First-principles data

According to CAM-B3LYP, Ni substituting for Hf (Ni$_\text{Hf}$) in hafnium trisulphide (P2$_{1}$/m) (substitution level 1/8) has a computed HOMO-LUMO energy gap ΔE$_{HL}$ of 3.141 eV.
According to hybrid DFT (HSE06), Ga substituting for Zn (site 2 of 2) in MgCd2Zn2O5 (Cm) (1 in 6) has a computed largest gap near E$_{F}$ of 1.774 eV and a computed HOMO-LUMO energy gap ΔE$_{HL}$ of 0.000 eV.
According to hybrid DFT (HSE06), Sr$_{2}$TeH$_{2}$(100) (I4/mmm) (film 8.2 angstroms in thickness) has a computed VBM–CBM gap of 1.25 eV.
At the DFT (r2SCAN) level, a slab model of the (110) surface of Au-Ag compound AuAg$_{8}$ (around 12 Å thick, {100} surface in the parent cubic setting) shows a near-Fermi-level density of states (DOS, window half-width ≈ 0.2 eV) of 0.286 states/eV per atom.
At the DFT (r2SCAN) level, the neutral Pt vacancy (V$_\text{Pt}$) (site 2 of 3) in Ti$_{5}$Pt$_{5}$Ge$_{3}$Si$_{2}$ (Imm2) (30-atom supercell) shows a mean outward relaxation of the nearest neighbours around the defect of -0.140 angstrom and a maximum host-atom displacement Δr$_{max}$ of 0.310 angstrom.
At the Stillinger-Weber (force field) level, Cd4ZnSTe2Se2 (C2) shows a Hill-averaged shear modulus G$_{H}$ of 27.56 GPa, a VRH Young's modulus of 70.47 GPa, a maximum phonon frequency at Γ (simulation cell) of 362.9 cm⁻¹, a mixing enthalpy with respect to Imm2 Cd$_{4}$ZnSTe$_{4}$ and Imm2 Cd$_{4}$ZnSSe$_{4}$ of 10.41 meV atom⁻¹, a ν (Hill average) of 0.278 and a polycrystalline longitudinal elastic wave velocity v$_{l}$ of 3.999 km/s.
According to DFT (r2SCAN), B$_{4}$PAsSb$_{2}$(11-20) (R3m) (film 5.2 angstroms in thickness) has an average nearest-neighbor distance ⟨d$_{NN}$⟩ of 2.023 angstrom, a separation of the film's two opposite outermost atomic planes of 4.265 angstrom and a separation of the closest pair of atoms of 1.810 angstrom.
According to DFT (PBEsol), Cl substituting for S (Cl$_\text{S}$) in HgZnS$_{2}$ (mercury zinc sulfide) (P-4m2) (substitution level 1/16) has a ΔE$_{sub}$ of 0.37 eV.
At the optB88-vdW level, the neutral Ag vacancy (V$_\text{Ag}$) in a sheet of AgBrCl (36-atom supercell) (remark: doubtful) shows an electron work function of 6.31 eV.
According to hybrid DFT (HSE06), the neutral Ge self-interstitial (Ge$_\text{i}$) in zirconium monogermanide (Cmcm) (24-atom supercell) has a near-Fermi-level density of states (DOS, window half-width ≈ 0.4 eV) of 0.311 states/eV per atom.
At the DFT (r2SCAN) level, a neutral In-on-vanadium antisite (In$_\text{V}$) (3-fold site) in V$_{3}$InC$_{2}$ (vanadium indium carbide) (P6$_{3}$/mmc) (relative to the pure elements, supercell of 48 atoms) shows an E$_{form}$ of 3.59 eV.
At the DFT (PBEsol) level, a slab model of the (100) surface of Ta-Rh compound Ta$_{4}$Rh$_{5}$ (around 8 Å thick, {110} surface in the parent cubic setting) shows a cell parameter a of 3.903 angstrom, a lattice parameter b of 8.390 angstrom, an average nearest-neighbor distance ⟨d$_{NN}$⟩ of 2.566 angstrom and a geometric thickness (center to center of the outermost atoms) of 7.188 angstrom.
At the optB88-vdW level, Si substituting for Ge (Si$_\text{Ge}$) in La$_{4}$Ge$_{3}$ (lanthanum germanide) (I-43d) (substitution level 1/12) shows a near-Fermi-level density of states (DOS, window half-width ≈ 0.4 eV) of 0.564 states/eV per atom.
According to DFT (PBEsol), Al substituting for Fe (Al$_\text{Fe}$) (site 1 of 4) in Fe-Co compound Fe$_{2}$Co$_{3}$ (P3m1) (Al doping level: 25%) (remark: doubtful) has a cell parameter a of 2.487 angstrom, a cell length c of 19.47 angstrom, a doped-site bond distance d$_{avg}$, averaged over the 12 nearest neighbours of 2.473 angstrom and a ΔV/V (per-atom volumes) of 1.895 %.
At the DFT (PBEsol) level, Sb$_{2}$ScAlO$_{6}$ (R3m) shows an ε(0) of 15.2.
At the PET-OMat-S (machine-learned potential) level, the (010) facet of V-Pd-Cu compound VPd$_{6}$Cu$_{5}$ (Cmmm) (film 5.8 angstroms in thickness) shows a γ$_{surf}$ of 1.49 J m-2.
At the DFT (r2SCAN) level, B19 MoRh(001) (film 19.1 angstroms in thickness) shows an electron work function of 4.80 eV.
At the hybrid DFT (HSE06) level, Sc$_{17}$GaB$_{36}$ (scandium gallium boride) (R-3m) shows a near-Fermi-level density of states (DOS, window half-width ≈ 0.4 eV) of 0.212 states/eV per atom.
At the DFT (PBEsol) level, InAgGa2S4 (I4/m) shows a R at 589 nm of 30.76 % and a refractive index at a wavelength of 193 nm of 1.909.
According to DFT (PBEsol), N substituting for Se (N$_\text{Se}$) (site 2 of 4) in Zn$_{2}$SSe (Pm) (substitution level 1/8) has a ΔE$_{sub}$ of 2.72 eV.
At the DFT (r2SCAN) level, HfZr$_{4}$C$_{4}$N (I4/mmm) shows a volume of 12.8 Å³ per atom.
At the optB86b-vdW+U level, the neutral Rb self-interstitial (Rb$_\text{i}$) in Rb$_{2}$MgMnF$_{6}$ (rubidium magnesium manganese fluoride) (P4/mmm) (30-atom supercell) (remark: not the ground state; doubtful: the moment doesn't fit the electron count, so bands are partly filled on this k-mesh) shows a M$_{tot}$ per cell of 14.11 μB and a maximum local spin moment of 4.708 μB.
At the DFT (PBEsol) level, AcCuTeO$_{6}$(11-20) (P312) (film 10.4 angstroms in thickness) shows a maximum local spin moment of 0.890 μB.
According to TASK, Pb substituting for In (site 3 of 5) in Sr3ScIn12 (P4/mmm) (1 in 24) has a near-Fermi-level density of states (DOS, window half-width ≈ 0.4 eV) of 0.437 states/eV per atom.
At the hybrid DFT (HSE06) level, a neutral As vacancy (site 2 of 3) in GaAl6P4As3 (R3m) (42-atom cell) shows a computed largest gap near E$_{F}$ of 0.938 eV, a computed HOMO-LUMO energy gap ΔE$_{HL}$ of 0.000 eV and a maximum local spin moment of 0.070 μB.
According to DFT (PBEsol), Ga2AlP2Sb (Imm2) has a Hill-averaged shear modulus G$_{H}$ of 41.92 GPa, a VRH Young's modulus of 105.2 GPa, a ν (Hill average) of 0.255, a H$_{V}$ (empirical estimate) of 6.330 GPa and a polycrystalline longitudinal elastic wave velocity v$_{l}$ of 5.470 km/s.
According to DFT (PBEsol), Ge substituting for Ga in Zn2GaNO2 (Cmc21) (1 in 6) has a ΔE$_{sub}$ of 1.10 eV.
According to BLYP, In5P2AsSb2 (I-4m2) has a computed HOMO-LUMO energy gap ΔE$_{HL}$ of 0.000 eV.
At the r²SCAN+rVV10 level, the (110) facet of Ti-Mn-Pt-Al compound TiMnPtAl (F-43m) (film 6.3 angstroms in thickness) shows an electron work function of 4.62 eV.
According to optB88-vdW, the neutral Tl self-interstitial (Tl$_\text{i}$) in MgTlO$_{6}$I (P312) (relative to the pure elements, supercell of 27 atoms) (remark: doubtful: it includes the strain energy of another functional's geometry) has an E$_{form}$ of 1.93 eV.
According to TASK, Rb$_{2}$PdH$_{4}$ (rubidium palladium hydride) (I4/mmm) has a computed VBM–CBM gap of 4.32 eV.
According to rVV10, a sheet of Sc2O2ClBr (Pmm2) (1 layer) has an electron band mass of 1.21 m_0.